Calculated properties

Q: What does r2SCAN + spin-orbit coupling give for orthorhombic GeS2 (Fdd2)?
A: The SOC-induced valence-band spin splitting is 1 meV and the conduction-band spin splitting is 9 meV.

Task: estimate the r²SCAN result for ZrCoP (#62).
Answer: fraction of incident sunlight absorbed by an opaque specimen 46 %, luminous transmittance of a 10 nm thick film 22 %, width of the hyperbolic region 0.00 eV and average imaginary part of the interband relative permittivity (800–2500 nm) 31

Q: What does r²SCAN give for SrCaInSn (#216)?
A: The distance between the nearest calcium and indium atoms is 3.42 angstrom, the distance between the nearest strontium and indium atoms is 3.42 angstrom and the distance between the nearest strontium and tin atoms is 3.42 angstrom.

Task: estimate the r²SCAN result for CuAgZn3 (#62).
Answer: perceptual lightness L* 89, CIE a* -2, CIELAB b* (+ yellow, − blue) 4 and chroma (C*_ab) 4

Task: estimate the r2SCAN+rVV10 result for K4ScNp3Se8 (#166).
Answer: mean Bader charge on potassium atoms 0.80 e, mean Bader charge on scandium atoms 1.83 e, mean Bader charge on neptunium atoms 1.79 e and mean Bader charge on selenium atoms -1.30 e

Task: estimate the HSE result for Ba2GaAsO (#11).
Answer: computed electronic band gap 0.33 eV

Q: What does r2SCAN+rVV10 give for RbPbNbSe4 (#11)?
A: The computed minimum direct band gap with spin-orbit coupling is 1.88 eV.

Task: estimate the r2SCAN+rVV10 result for PtNb8Se20 (C2/m).
Answer: average atomic basin volume of platinum from Bader analysis 20.7 Å3, average atomic basin volume of niobium from Bader analysis 13.5 Å3 and average atomic basin volume of selenium from Bader analysis 26.3 Å3

Q: What does r2SCAN+rVV10 shifted to the HSE06 gap give for C16H13FN2O2 (#2)?
A: The refractive index at 589 nm at 49° to the c axis is 1.68, the refractive index at 589 nm at 41° to the c axis is 1.71 and the refractive index at 589 nm for light polarized at 44° to b is 2.00.

Q: What does r²SCAN give for YHfAs2 (R-3m)?
A: The ε_1 at 633 nm is 6.3 and the imaginary permittivity ε″ at 633 nm is 7.4.

Task: estimate the HSE result for Rb2CeMnO4 (#10).
Answer: computed electronic band gap 2.91 eV

Task: estimate the r²SCAN result for La3Mg (P4/mmm).
Answer: elastic modulus c11 46.5 GPa, elastic modulus c12 7.2 GPa, elastic modulus c13 24.7 GPa, elastic modulus c33 36.1 GPa, elastic modulus c44 27.9 GPa and elastic modulus c66 18.1 GPa

Q: What does r²SCAN give for BaMg2Si (P4/nmm)?
A: The unscreened Drude plasma energy is 2.56 eV, the lowest bare plasma energy over all polarisations is 1.11 eV, the lowest plasmon energy is 11.03 eV, the fraction of incident sunlight absorbed by an opaque specimen is 50 %, the luminous transmittance of a 10 nm thick film is 21 % and the width of the hyperbolic region is 0.07 eV.

Task: estimate the r2SCAN+rVV10 result for Cs5PdAs2 (#194).
Answer: E_f -0.47 eV/atom

Task: estimate the r²SCAN result for IrPdPt (#12).
Answer: 5d orbital population per Ir atom (occupied states) 7.8, barycentre of the filled part of the Ir 5d band referenced to the Fermi energy -3.40 eV, 4d orbital population per Pd atom (occupied states) 9.2, barycentre of the filled part of the Pd 4d band referenced to the Fermi energy -3.14 eV, 5d orbital population per Pt atom (occupied states) 8.9 and barycentre of the filled part of the Pt 5d band referenced to the Fermi energy -3.75 eV

Q: What does r²SCAN give for BaCu2Zn (#160)?
A: The principal component of the electric field gradient at the barium site is -13.5 ×10²¹ V/m², the η of the EFG at Ba is 0.00, the absolute value of eQV_zz/h at the barium nucleus is 77.2 MHz, the highest-frequency Ba NQR line is 38.6 MHz, the principal component of the electric field gradient at the zinc site is 8.68 ×10²¹ V/m² and the η of the EFG at Zn is 0.00.

Task: estimate the r²SCAN result for Fe2Rh4GaAl (P4/mmm).
Answer: μ_0M 0.97 T and Fermi-level spin polarization -75 %

Q: What does r²SCAN give for La2IrGa8 (#123)?
A: The average atomic basin volume of lanthanum from Bader analysis is 21.2 Å3, the average atomic basin volume of iridium from Bader analysis is 23.2 Å3 and the average atomic basin volume of gallium from Bader analysis is 19.9 Å3.

Task: estimate the r²SCAN result for Y2Pt2Bi (#127).
Answer: principal component of the electric field gradient at the yttrium site 8.00 ×10²¹ V/m², η of the EFG at Y 0.46, principal component of the electric field gradient at the bismuth site 3.72 ×10²¹ V/m², η of the EFG at Bi 0.00, absolute value of eQV_zz/h at the bismuth nucleus 38.0 MHz and highest-frequency Bi NQR line 6.33 MHz

Task: estimate the r2SCAN+rVV10 result for RbC2N2I3 (#59).
Answer: energy offset between the first and second valence bands 0.00 eV

Q: What does r²SCAN give for Co3FeS4 (#215)?
A: The volume per atom is 18.1 Å3/atom.

Q: What does r2SCAN+U+rVV10 give for Mn3I7Br (P3m1)?
A: The 3d orbital population per Mn atom (occupied states) is 5.2, the barycentre of the filled part of the Mn 3d band referenced to the Fermi energy is -4.07 eV, the 5p orbital population per I atom (occupied states) is 5.4, the barycentre of the filled part of the I 5p band referenced to the Fermi energy is -1.91 eV, the 4p orbital population per Br atom (occupied states) is 5.6 and the barycentre of the filled part of the Br 4p band referenced to the Fermi energy is -2.86 eV.

Q: What does r²SCAN give for Sc6Fe2Ga (#71)?
A: The density of electronic states at ε_F is 0.78 per eV per atom.

Task: estimate the r²SCAN result for ZrVSn (I4/mmm).
Answer: 5p orbital population per Sn atom (occupied states) 3.2 and barycentre of the filled part of the Sn 5p band referenced to the Fermi energy -2.78 eV

Q: What does r²SCAN give for Zr5S8 (#166)?
A: The plasma energy is 3.66 eV, the rms electron group velocity at E_F is 5.87 ×10⁵ m/s, the ρλ is 22.8 ×10⁻¹⁶ Ω m², the minimum unscreened plasma frequency is 3.47 eV, the max. plasma freq. is 3.75 eV and the ρλ product along the best axis is 21.7 ×10⁻¹⁶ Ω m².

Task: estimate the r²SCAN result for CaPdIO6 (#163).
Answer: distance between the nearest iodine and oxygen atoms 1.89 angstrom, distance between the nearest palladium and oxygen atoms 2.09 angstrom and distance between the nearest calcium and oxygen atoms 2.38 angstrom

Q: What does r²SCAN give for Hf2AuSb3 (P-4m2)?
A: The plasma energy is 4.41 eV, the rms electron group velocity at E_F is 6.08 ×10⁵ m/s, the ρλ is 17.7 ×10⁻¹⁶ Ω m², the minimum unscreened plasma frequency is 2.41 eV, the max. plasma freq. is 5.12 eV and the ρλ product along the best axis is 14.3 ×10⁻¹⁶ Ω m².

Task: estimate the r2SCAN+rVV10 result for C16H32N2O9 (C2).
Answer: bandgap pressure coefficient α_P 121 meV/GPa, computed dE_g/d ln V -2.77 eV, computed volume deformation potential of the minimum direct band gap -2.96 eV and B 22.9 GPa

Task: estimate the r2SCAN+rVV10 result for SrCa2PuTe4 (#10).
Answer: density of electronic states at ε_F 0.26 per eV per atom

Task: estimate the r²SCAN result for ZrTiIr2Sb2 (#6).
Answer: Pugh's ratio B/G 2.26, longitudinal acoustic velocity 5.01 km/s, sound velocity v_T (shear mode) 2.65 km/s, Debye velocity 2.96 km/s, Debye temperature T_D 323 K and minimum lattice thermal conductivity 0.77 W m⁻¹ K⁻¹

Task: estimate the r²SCAN result for La3GdO4Cl4 (#25).
Answer: distance between the nearest gadolinium and oxygen atoms 2.27 angstrom, distance between the nearest lanthanum and oxygen atoms 2.38 angstrom and distance between the nearest lanthanum and chlorine atoms 3.14 angstrom

Q: What does r²SCAN give for Sc2Cu (#63)?
A: The ρλ figure of merit along the worst transport axis is 19.6 ×10⁻¹⁶ Ω m².